Within r2SCAN, CrFe$_2$As$_6$ (001) (No. 10) is found to have a surface energy per unit area of 1.15 J/m². Bi$_6$MoO$_{12}$ (14-50) (No. 148) was studied in r2SCAN, where its surface energy per unit area equals 0.28 J/m².